Simulation summary

When Mn substituting for Al at the Σ5 (310)[001] symmetric tilt grain boundary in θ-CuAl2 (solute concentration per unit boundary area: 1.1 nm⁻²) is calculated with PBEsol + Landauer transport (remark: the same calculation in r2SCAN missed its lab check on pure metals' clean boundaries; may include another fault beside the boundary; what a magnetic solute adds depends strongly on the functional; may not be converged), the spin-up channel area-specific resistance is 1.07 fΩ m² and the RA of the spin-down channel alone is 1.15 fΩ m².

We ran PBEsol + Landauer transport on Co at the Σ = 17 (410)[001] symmetric tilt boundary in face-centered cubic Cu (on Cu sites, solute coverage 1.26 atoms/nm²) (remark: the same calculation in r2SCAN missed its lab check on pure metals' clean boundaries; the functionals differ widely on the added resistance; what a magnetic solute adds depends strongly on the functional; may not be converged) and found that its spin-up channel area-specific resistance is 0.269 fΩ m² and its RA of the spin-down channel alone is 0.630 fΩ m².

When the (43-74) twin grain boundary in WC-structured TaN is calculated with LDA + Landauer transport (remark: the same calculation in r2SCAN missed its lab check on pure metals' clean boundaries; a lower structure may exist; sensitive to the cell, as the crystal has few channels; its magnetic state is unsure), the spin-up channel area-specific resistance is 46.6 fΩ m² and the RA of the spin-down channel alone is 46.6 fΩ m².

When the V(110)/Ir(111) bcc/fcc interface (lowest layer listed first, 15 and 14 surface cells matched, strain within 1.8%, close-packed rows parallel) is calculated with PBEsol + Landauer transport (remark: the same calculation in r2SCAN missed its lab check; an idealized interface; its magnetic state is unsure), the spin-up channel area-specific resistance is 1.38 fΩ m² and the RA of the spin-down channel alone is 1.38 fΩ m².